{"formula": "simple cubic Ge", "sg": "Pm-3m", "case": "neutral Ge vacancy, 32-atom cell", "xc": "DFT (PBE)", "DOS near E_F (about ±0.4 eV) [states/eV per atom]": 0.446}
{"formula": "CoAl4", "sg": "P-1, triclinic", "xc": "DFT (PBE)", "DOS near E_F (about ±0.4 eV) [states/eV per atom]": 0.471}
{"formula": "Sn3Pb3Ca2", "sg": "P-4m2, tetragonal", "xc": "DFT (PBEsol)", "remark": "doubtful", "DOS near E_F (about ±0.4 eV) [states/eV per atom]": 0.474}
{"formula": "TiS", "sg": "P-6m2, hexagonal", "xc": "vdW-DF-cx", "DOS near E_F (about ±0.4 eV) [states/eV per atom]": 0.338}
{"formula": "C54 TiSi2", "case": "niobium-on-titanium substitution (NbTi), dopant: Nb, 8.33%", "xc": "vdW-DF-cx", "DOS near E_F (about ±0.4 eV) [states/eV per atom]": 0.339}
{"formula": "LiAlSi", "sg": "P4/nmm", "case": "Cd substituting for Al, 25% Cd", "xc": "DFT (r2SCAN)", "DOS near E_F (about ±0.4 eV) [states/eV per atom]": 0.200}
{"formula": "Mn3Fe", "sg": "Pm-3m", "xc": "DFT (LDA)", "DOS near E_F (about ±0.4 eV) [states/eV per atom]": 1.443, "Voigt–Reuss–Hill shear modulus [GPa]": 162.7, "Young's modulus (Voigt–Reuss–Hill average) [GPa]": 420.7, "ν_VRH": 0.293, "longitudinal wave speed c_L in a polycrystal [km s⁻¹]": 7.769, "polycrystalline transverse sound velocity [km s⁻¹]": 4.206}
{"formula": "hcp Y", "sg": "P63/mmc", "case": "neutral Y interstitial, 36-atom cell", "xc": "DFT (r2SCAN)", "DOS near E_F (about ±0.4 eV) [states/eV per atom]": 1.490}
{"formula": "NbVSe5", "sg": "P2/m, monoclinic", "xc": "DFT (PBEsol)", "DOS near E_F (about ±0.4 eV) [states/eV per atom]": 0.535}
{"formula": "NbZrC2", "sg": "R-3m, rhombohedral", "xc": "DFT (PBEsol)", "DOS near E_F (about ±0.4 eV) [states/eV per atom]": 0.298}
{"formula": "MoSiC2", "sg": "P3m1", "xc": "DFT (r2SCAN)", "DOS near E_F (about ±0.4 eV) [states/eV per atom]": 0.388}
{"formula": "GaCuBaP2", "sg": "I-4m2, tetragonal", "case": "germanium-on-gallium substitution (GeGa), site fraction 1/5", "xc": "DFT (PBE)", "DOS near E_F (about ±0.4 eV) [states/eV per atom]": 0.188}
{"formula": "Al4Li5", "sg": "P-3m1, trigonal", "case": "iron-on-aluminum substitution (FeAl) (next to 4 Al and 10 Li), site fraction 1/16", "xc": "DFT (PBE)", "DOS near E_F (about ±0.4 eV) [states/eV per atom]": 0.247, "degree of spin polarisation around E_F [%]": -18.32, "total magnetic moment per cell [Bohr magnetons]": 2.266, "highest spin moment of any atom [Bohr magnetons]": 2.422}
{"formula": "Al4CuRu", "sg": "R-3m, rhombohedral", "xc": "DFT (LDA)", "remark": "doubtful: the average over energy may be far from the value at the Fermi level itself, and can even change the other way", "DOS near E_F (about ±0.4 eV) [states/eV per atom]": 0.381}
{"formula": "WTaHf3C5", "sg": "Imm2, orthorhombic", "xc": "DFT (PBE)", "DOS near E_F (about ±0.4 eV) [states/eV per atom]": 0.285}
{"formula": "AlTi3C2", "sg": "P63/mmc, hexagonal", "case": "phosphorus-on-carbon substitution (PC), dopant: P, 25%", "xc": "DFT (r2SCAN)", "DOS near E_F (about ±0.4 eV) [states/eV per atom]": 0.446}
{"formula": "CuNiCo2", "sg": "Pmm2, orthorhombic", "xc": "DFT (PBE)", "DOS near E_F (about ±0.4 eV) [states/eV per atom]": 1.113, "degree of spin polarisation around E_F [%]": -68.58, "highest spin moment of any atom [Bohr magnetons]": 1.638}
{"formula": "ordered Hf0.5Ti0.5N", "sg": "P4/mmm, tetragonal", "xc": "SCAN", "DOS near E_F (about ±0.4 eV) [states/eV per atom]": 0.390}
{"formula": "Si3CGe2", "sg": "I-4m2, tetragonal", "xc": "DFT (PBE)", "DOS near E_F (about ±0.4 eV) [states/eV per atom]": 0.124}
{"formula": "HfTeHF", "sg": "Pmmm", "xc": "revTPSS", "DOS near E_F (about ±0.4 eV) [states/eV per atom]": 0.171}
{"formula": "layered TiLiO2", "sg": "R-3m, rhombohedral", "case": "bismuth-on-titanium substitution (BiTi), dopant: Bi, 14.3%", "xc": "DFT (LDA)", "remark": "doubtful", "DOS near E_F (about ±0.4 eV) [states/eV per atom]": 0.428}
{"formula": "Pt6GeSn", "sg": "P4/mmm", "xc": "DFT (PBEsol)", "DOS near E_F (about ±0.4 eV) [states/eV per atom]": 0.396}
{"formula": "Nb2CP", "sg": "P63/mmc", "case": "O substituting for C, 1 in 8", "xc": "DFT (r2SCAN)", "DOS near E_F (about ±0.4 eV) [states/eV per atom]": 0.390}
{"formula": "Pt", "xc": "revPBE", "DOS near E_F (about ±0.4 eV) [states/eV per atom]": 1.578}
{"formula": "LiZnSb", "sg": "Pmmn", "case": "Ge substituting for Sb, under +0.5% of biaxial strain in the (100) plane, 25% Ge", "xc": "WC", "DOS near E_F (about ±0.4 eV) [states/eV per atom]": 0.210}
{"formula": "LaIn3", "sg": "Pm-3m", "xc": "DFT (r2SCAN)", "DOS near E_F (about ±0.4 eV) [states/eV per atom]": 0.408}
{"formula": "IrPtGeSi", "sg": "Pmc21", "case": "neutral Ir-on-Si antisite, 32-atom cell", "xc": "DFT (PBE)", "DOS near E_F (about ±0.4 eV) [states/eV per atom]": 0.364}
{"formula": "ThSiS", "sg": "I4/mmm, tetragonal", "case": "chlorine-on-sulfur substitution (ClS), site fraction 1/10", "xc": "rev-vdW-DF2", "DOS near E_F (about ±0.4 eV) [states/eV per atom]": 0.269}
{"formula": "SnNbHfS6", "sg": "P3m1, trigonal", "xc": "DFT (r2SCAN)", "DOS near E_F (about ±0.4 eV) [states/eV per atom]": 0.233}
{"formula": "SnCd2SSe2", "sg": "P3m1, trigonal", "xc": "PW91", "remark": "doubtful", "DOS near E_F (about ±0.4 eV) [states/eV per atom]": 0.084}
{"formula": "Au3Pt5", "sg": "I4/mmm, tetragonal", "case": "silver-on-gold substitution (AgAu) (next to 4 Au and 8 Pt), site fraction 1/12", "xc": "LDA (VWN)", "DOS near E_F (about ±0.4 eV) [states/eV per atom]": 0.934}
{"formula": "PdPt3Si4", "sg": "Pm, monoclinic", "xc": "r2SCAN+SOC", "DOS near E_F (about ±0.4 eV) [states/eV per atom]": 0.255}